{"formula": "Sc-Ti-Pt compound ScTi4Pt5", "sg": "P4/mmm", "xc": "r²SCAN", "states at the Fermi level [per eV per atom]": 0.62}
{"formula": "thallium copper nickel bromide Tl3Cu2NiBr9", "sg": "P-3m1", "xc": "r2SCAN+U+rVV10", "states at the Fermi level [per eV per atom]": 0.28}
{"formula": "Ti-Ta-W compound Ti2Ta3W", "sg": "P-1", "xc": "r²SCAN", "states at the Fermi level [per eV per atom]": 1.15}
{"formula": "yttrium iridium silicide YIr6Si4", "sg": "P-6m2", "xc": "r²SCAN", "states at the Fermi level [per eV per atom]": 0.27}